When olivine magnesium orthogermanate (ion: Cu, by: interstitial, directions: 1) is calculated with a search for hops corrected in HSE06 (with a learned potential, which alone relaxed some or all structures), the HSE06-calculated migration energy E_m of Cu_i along the easiest route is 1.125 eV.
When ZnMnTi2O6 (R3) (ion: Cu, by: interstitial, directions: 1) is calculated with a search for hops corrected in HSE06 (with a learned potential, which alone relaxed some or all structures), the HSE06-calculated migration energy E_m of Cu_i along the easiest route is 0.402 eV.